Task: estimate the DFT (r2SCAN) result for CoNi₂Si₆ (space group I4/mmm).
Answer: density of states within about 0.2 eV of the Fermi level 0.139 states/eV per atom

Q: What does DFT-PBEsol give for ε-Cu₃Sn (space group Pmmn) ((001) plane strained biaxially by +2.4%)?
A: The density of states within about 0.2 eV of the Fermi level is 0.252 states/eV per atom, the energy relative to the unstrained cell is 6.704 meV/atom and the mean in-plane stress, positive in tension is 3.161 GPa.

Q: What does LAK give for Hg2PbP2 (space group P-4m2) (at 1.5 GPa)?
A: The density of states within about 0.2 eV of the Fermi level is 0.383 states/eV per atom.

Task: estimate the DFT-PBE result for Fe2PBi (space group P-6m2) (at 2.5 GPa).
Answer: density of states within about 0.2 eV of the Fermi level 1.119 states/eV per atom, mean Fermi velocity 2.135 10⁵ m/s, spin polarisation near the Fermi level -65.70 % and largest spin moment on one atom 1.048 μB

Task: estimate the DFT-PBE result for AsCrPt (space group P6̄2m) (remark: doubtful).
Answer: density of states within about 0.2 eV of the Fermi level 0.266 states/eV per atom and spin polarisation near the Fermi level 22.82 %

Task: estimate the DFT (LDA) result for TiS2 (space group P-3m1) (+1% biaxial strain in the (0001) plane) (remark: doubtful).
Answer: density of states within about 0.2 eV of the Fermi level 0.191 states/eV per atom

Q: What does DFT (r2SCAN) give for a two-dimensional (2D) nanosheet of ferrous sulfide (+1.5% in-plane uniaxial strain perpendicular to the shortest lattice vector)?
A: The density of states within about 0.2 eV of the Fermi level is 0.443 states/eV per atom.

Q: What does DFT-PBEsol give for CGe₄Si₃Zr₂ (space group R3m) (remark: doubtful)?
A: The density of states within about 0.2 eV of the Fermi level is 0.509 states/eV per atom.

Task: estimate the DFT (LDA) result for Ag2CuSn (space group P3m1) (at 7.5 GPa).
Answer: density of states within about 0.2 eV of the Fermi level 0.331 states/eV per atom

Task: estimate the DFT (r2SCAN) result for HgPbSeTe (space group R3m).
Answer: density of states within about 0.2 eV of the Fermi level 0.112 states/eV per atom

Q: What does DFT-PBEsol give for HgMg (space group R3̄m)?
A: The density of states within about 0.2 eV of the Fermi level is 0.377 states/eV per atom and the mean Fermi velocity is 11.42 10⁵ m/s.

Task: estimate the DFT-PBE result for CoLuSeTe (space group P3m1).
Answer: density of states within about 0.2 eV of the Fermi level 0.698 states/eV per atom and mean Fermi velocity 3.349 10⁵ m/s